formula & space group & theory & mean density of states in a window of roughly ±0.4 eV centred on E$_{F}$ [states/eV per atom] \\
\hline
AuAgSn$_{2}$ & P3m1, trigonal & LAK & 0.388 \\
CoSi$_{2}$ & Cmce, orthorhombic & LDA & 0.292 \\